crystal  case  functional  remark  result
bare (110) face of tungsten  reaction MoCl5 → MoCl4* + Cl* at a full inhibitor layer of acetone (bound by acetone → C3H5O* + ½ H2; 4.7 per nm²), cell footprint 1.48 nm²  r2SCAN+rVV10  an unconfirmed saddle; the inhibitors move aside, over an unknown barrier  Bader charge of the reacting W atom at the transition state 0.36 e; Bader charge of the reacting Mo atom at the transition state 1.79 e; Bader charge of the reacting Cl atom at the transition state -0.63 e
amorphous WO₃, OH coverage 4.1 nm⁻² (native WOx model)  reaction C5H13O3Si* + H2O → C5H14O3Si + OH* at a full inhibitor layer of trimethoxy(propyl)silane (bound by Si(nPr)(OMe)3 + H* → SiC5H13O2* + CH4O; 2.0 per nm²), cell footprint 1.46 nm²  r2SCAN+rVV10  one patch of a glass that a learned potential made  Bader charge of the reacting W atom at the transition state 3.16 e; Bader charge of the reacting H atom at the transition state 0.64 e
amorphous Al₂O₃ with 7.2 OH/nm²  reaction O-H* + WF6 → O-WF5* + HF at a full inhibitor layer of (dimethylamino)trimethylsilane (bound by SiMe3(NMe2) + H* → SiC3H9* + C2H7N; 2.7 per nm²), less one molecule per cell,, cell footprint 1.11 nm²  r2SCAN+rVV10  one patch of a glass that a learned potential made; the slab has a lower form  Bader charge of the reacting W atom at the transition state 3.41 e